Computed values

ZnGaON (P3m1), temperature: 300 by Boltzmann equation in r2SCAN → r2SCAN direction-averaged lattice thermal conductivity κL at 300 K 70.1 W/m-K, r2SCAN BTE phonon thermal conductivity κph in the direction of poorest heat conduction at 300 K 61.24 W/m-K, ratio of largest to smallest principal lattice thermal conductivity at 300 K from the phonon Boltzmann equation at the r²SCAN level 1.22, average phonon broadening relative to mode frequency at 300 K from the BTE with the r2SCAN functional 0.70 %, r2SCAN BTE coherent share of κ_lat at 300 K 0.00 %
GaIrTeO6 (P42nm), temperature: 300 by Boltzmann equation in r2SCAN (remark: without scattering by electrons) → r2SCAN direction-averaged lattice thermal conductivity κL at 300 K 22.5 W/m-K, r2SCAN BTE phonon thermal conductivity κph in the direction of poorest heat conduction at 300 K 20.44 W/m-K, ratio of largest to smallest principal lattice thermal conductivity at 300 K from the phonon Boltzmann equation at the r²SCAN level 1.31
Bi2 Cs4 Mg1 (P2₁/c), temperature: 300 by Boltzmann equation in r2SCAN → r2SCAN direction-averaged lattice thermal conductivity κL at 300 K 0.26 W/m-K, r2SCAN BTE phonon thermal conductivity κph in the direction of poorest heat conduction at 300 K 0.23 W/m-K, ratio of largest to smallest principal lattice thermal conductivity at 300 K from the phonon Boltzmann equation at the r²SCAN level 1.26, average phonon broadening relative to mode frequency at 300 K from the BTE with the r2SCAN functional 6.96 %, r2SCAN BTE coherent share of κ_lat at 300 K 33.56 %
O4 Sn1 Zr1 (Cmmm), temperature: 300 by Boltzmann equation in r2SCAN → r2SCAN direction-averaged lattice thermal conductivity κL at 300 K 29.4 W/m-K, r2SCAN BTE phonon thermal conductivity κph in the direction of poorest heat conduction at 300 K 23.71 W/m-K, ratio of largest to smallest principal lattice thermal conductivity at 300 K from the phonon Boltzmann equation at the r²SCAN level 1.66, average phonon broadening relative to mode frequency at 300 K from the BTE with the r2SCAN functional 1.28 %, r2SCAN BTE coherent share of κ_lat at 300 K 1.14 %
Mo6 S6 Se2 Th1 (P1̄), temperature: 300 by Boltzmann equation in r2SCAN → r2SCAN direction-averaged lattice thermal conductivity κL at 300 K 3.28 W/m-K, r2SCAN BTE phonon thermal conductivity κph in the direction of poorest heat conduction at 300 K 2.76 W/m-K, ratio of largest to smallest principal lattice thermal conductivity at 300 K from the phonon Boltzmann equation at the r²SCAN level 1.44, mean relative phonon linewidth at 300 K (r2SCAN) 0.9 %, r2SCAN BTE coherent share of κ_lat at 300 K 3.34 %
Cd3 Cu2 Rb10 Sb2 Sn3 (Cmcm), temperature: 300 by Boltzmann equation in r2SCAN → r2SCAN direction-averaged lattice thermal conductivity κL at 300 K 0.35 W/m-K, average phonon broadening relative to mode frequency at 300 K from the BTE with the r2SCAN functional 7.33 %, r2SCAN BTE coherent share of κ_lat at 300 K 45.74 %
OsB4 (P42/nmc), temperature: 300 by Boltzmann equation in r2SCAN → r2SCAN direction-averaged lattice thermal conductivity κL at 300 K 76.0 W/m-K, r2SCAN BTE phonon thermal conductivity κph in the direction of poorest heat conduction at 300 K 73.65 W/m-K, ratio of largest to smallest principal lattice thermal conductivity at 300 K from the phonon Boltzmann equation at the r²SCAN level 1.05, average phonon broadening relative to mode frequency at 300 K from the BTE with the r2SCAN functional 0.36 %, r2SCAN BTE coherent share of κ_lat at 300 K 0.21 %
Ga1 In3 Se3 (Pnnm), temperature: 300 by Boltzmann equation in r2SCAN → r2SCAN direction-averaged lattice thermal conductivity κL at 300 K 0.87 W/m-K, r2SCAN BTE phonon thermal conductivity κph in the direction of poorest heat conduction at 300 K 0.43 W/m-K, ratio of largest to smallest principal lattice thermal conductivity at 300 K from the phonon Boltzmann equation at the r²SCAN level 3.04, average phonon broadening relative to mode frequency at 300 K from the BTE with the r2SCAN functional 3.31 %, r2SCAN BTE coherent share of κ_lat at 300 K 13.68 %
Al2SiS (I-42d), temperature: 300 by Boltzmann equation in r2SCAN → r2SCAN direction-averaged lattice thermal conductivity κL at 300 K 24.0 W/m-K, r2SCAN BTE phonon thermal conductivity κph in the direction of poorest heat conduction at 300 K 23.77 W/m-K, ratio of largest to smallest principal lattice thermal conductivity at 300 K from the phonon Boltzmann equation at the r²SCAN level 1.02, average phonon broadening relative to mode frequency at 300 K from the BTE with the r2SCAN functional 0.85 %, r2SCAN BTE coherent share of κ_lat at 300 K 1.30 %
Cs2 Te2 Zn1 (Ibam), temperature: 300 by Boltzmann equation in r2SCAN → r2SCAN direction-averaged lattice thermal conductivity κL at 300 K 0.72 W/m-K, r2SCAN BTE phonon thermal conductivity κph in the direction of poorest heat conduction at 300 K 0.40 W/m-K, ratio of largest to smallest principal lattice thermal conductivity at 300 K from the phonon Boltzmann equation at the r²SCAN level 3.09, average phonon broadening relative to mode frequency at 300 K from the BTE with the r2SCAN functional 3.64 %, r2SCAN BTE coherent share of κ_lat at 300 K 9.30 %
Be1 Pd2 S3 (P4̄m2), temperature: 300 by Boltzmann equation in r2SCAN → r2SCAN direction-averaged lattice thermal conductivity κL at 300 K 29.2 W/m-K, r2SCAN BTE phonon thermal conductivity κph in the direction of poorest heat conduction at 300 K 9.18 W/m-K, ratio of largest to smallest principal lattice thermal conductivity at 300 K from the phonon Boltzmann equation at the r²SCAN level 4.27, average phonon broadening relative to mode frequency at 300 K from the BTE with the r2SCAN functional 0.37 %, r2SCAN BTE coherent share of κ_lat at 300 K 0.33 %
Ge7 Mn1 O16 (Cmmm), temperature: 300 by Boltzmann equation in r2SCAN (remark: without scattering by spins) → r2SCAN direction-averaged lattice thermal conductivity κL at 300 K 37.5 W/m-K, r2SCAN BTE phonon thermal conductivity κph in the direction of poorest heat conduction at 300 K 27.31 W/m-K, ratio of largest to smallest principal lattice thermal conductivity at 300 K from the phonon Boltzmann equation at the r²SCAN level 2.10